Simulation summary

r2SCAN+D3(BJ) gives a sheet of V2Pt3S3Se7 [Cm] (2 layers) (remark: doubtful) an ionization energy of 5.39 eV.

rev-vdW-DF2 gives the (11-20) surface plane of Hf2CSb [No. 166] (10.1 Å film) (remark: doubtful: it includes the strain energy of another functional's geometry) a surface energy of 1.90 J/m2.

r2SCAN predicts that Se substituting for S (site 3 of 3) in La3CuSnS7 [P63] (1 in 28) has a lattice constant a of 10.36 Å, a lattice constant c of 6.131 Å, a mean distance from the doped site to its nearest neighbour of 2.371 Å and a change in volume per atom of 0.390 %.

PBEsol predicts that AgZnGaS3 [No. 8] has a shear modulus (Hill average) of 26.27 GPa, a Young's modulus (Hill average) of 70.45 GPa, a Poisson's ratio (Hill average) of 0.341, a longitudinal speed of sound in a polycrystal of 4.861 km/s and a transverse speed of sound in a polycrystal of 2.388 km/s.

PBEsol gives a Pb_Ag center in Rb5AgO2Te [No. 123] (1 in 4) a net spin moment of the cell of 1 μB and a largest spin moment on one atom of 0.064 μB.

AM05 gives PdAuCuSn2 [No. 156] (remark: doubtful: it includes the strain energy of another functional's geometry) a formation energy of -0.19 eV/atom.

MS1 predicts that the (001) surface plane of tin sesquiselenide [No. 62] (21.4 Å film) has an electron affinity of 4.59 eV.

HSE06 predicts that the (0001) surface plane of Ag3Te [No. 194] (4.7 Å film) has an ionization energy of 4.24 eV.